| Compound | Symmetry | Case | observed | Method | Theoretical largest gap near E_F [eV] | Theoretical energy separation between the highest filled and lowest empty states [eV] |
|---|---|---|---|---|---|---|
| monoclinic PbCd3S4 | Pm | - | - | DSH | 2.027 | 2.027 |
| monoclinic MgCd2Hg2Te5 | Cm | indium substitutional on cadmium (site 2 of 2), 1 of 6 replaced | - | DFT-HSE06 | 0.928 | 0.000 |
| chalcopyrite-type zinc germanium phosphide | - | tin substitutional on germanium, 1 of 16 replaced | undoped ZnGeP2 (chalcopyrite, I-42d): band gap = 2.2 eV (298 K) | DD-r2SCANH | 1.926 | 1.926 |
| beta-tin tetraborate | - | gallium substitutional on boron (site 1 of 2), 1 of 16 replaced | - | MS-B86bl | 3.797 | 3.797 |